Simulation summary

* ordered K3Au2Br0.5Cl0.5 in I4/mmm: r²SCAN calculated band gap 0.61 eV
* Mg6Ir2Au in P-3m1: r²SCAN formation energy -0.36 eV per atom
* IrPt3Rh4 in R-3m: r2SCAN+SOC volume 14.4 Å³ per atom
* L12 TiCo3 in Pm-3m, -1.2% biaxial strain in the (110) plane: MS-B86bl (remark: doubtful) net magnetic moment 0.70 μB per atom